Simulation summary

r2SCAN+rVV10 predicts that Ca-doped rock-salt BaO (2 Ca replacing Ba in 16 formula units) (a single unstressed quasi-random cell) (remark: not checked against measurements) has a total energy minus that of 0.875 rock-salt BaO + 0.125 rock-salt CaO of 87.8 meV per formula unit.